Calculated properties

r²SCAN+rVV10 and r²SCAN gives Rb2PtS2 (Immm) a strongest infrared line of 305 cm-1, a strongest infrared line's intensity of 339 km/mol, a total infrared intensity of 594 km/mol and a highest polar longitudinal frequency of 335 cm-1.
r2SCAN predicts that Li10B14O25Cl2 (F23) has a strongest infrared line of 941 cm-1, a strongest infrared line's intensity of 17636 km/mol, a total infrared intensity of 41737 km/mol and a highest polar longitudinal frequency of 1425 cm-1.
r2SCAN predicts that Sr2(NO3)(OH)3 (P-62m) has a strongest infrared line of 1415 cm-1, a strongest infrared line's intensity of 2025 km/mol, a total infrared intensity of 4335 km/mol and a highest polar longitudinal frequency of 3798 cm-1.
PBEsol+U gives SrV3O7 (Pnma) a strongest infrared line of 543 cm-1, a strongest infrared line's intensity of 2224 km/mol, a total infrared intensity of 6988 km/mol and a highest polar longitudinal frequency of 1052 cm-1.
r2SCAN gives cubic lanthana (Ia-3) a strongest infrared line of 279 cm-1, a strongest infrared line's intensity of 1880 km/mol, a total infrared intensity of 4591 km/mol and a highest polar longitudinal frequency of 538 cm-1.
r2SCAN predicts that RbAg3S2 (C2/m) has a strongest infrared line of 143 cm-1, a strongest infrared line's intensity of 396 km/mol, a total infrared intensity of 986 km/mol and a highest polar longitudinal frequency of 270 cm-1.
r²SCAN+rVV10 and r²SCAN predicts that Ag2CdGeTe4 (I-4) has a strongest infrared line of 213 cm-1, a strongest infrared line's intensity of 275 km/mol, a total infrared intensity of 770 km/mol and a highest polar longitudinal frequency of 221 cm-1.
r2SCAN gives orthorhombic calcium hydride a strongest infrared line of 617 cm-1, a strongest infrared line's intensity of 1607 km/mol, a total infrared intensity of 5972 km/mol and a highest polar longitudinal frequency of 1204 cm-1.
r²SCAN+U and HSE06 gives alpha-nickel(II) pyrophosphate a strongest infrared line of 1048 cm-1, a strongest infrared line's intensity of 1646 km/mol, a total infrared intensity of 8141 km/mol and a highest polar longitudinal frequency of 1248 cm-1.
r²SCAN+U and HSE06 gives Sr2Mn2SnO8 (C2/m) a strongest infrared line of 334 cm-1, a strongest infrared line's intensity of 2615 km/mol, a total infrared intensity of 9925 km/mol and a highest polar longitudinal frequency of 695 cm-1.
r2SCAN predicts that Ca6SeS5 (C2/m) has a strongest infrared line of 223 cm-1, a strongest infrared line's intensity of 1524 km/mol, a total infrared intensity of 5085 km/mol and a highest polar longitudinal frequency of 339 cm-1.
r²SCAN+U and HSE06 gives Ti7O13 (P-1) a strongest infrared line of 253 cm-1, a strongest infrared line's intensity of 2725 km/mol, a total infrared intensity of 37012 km/mol and a highest polar longitudinal frequency of 847 cm-1.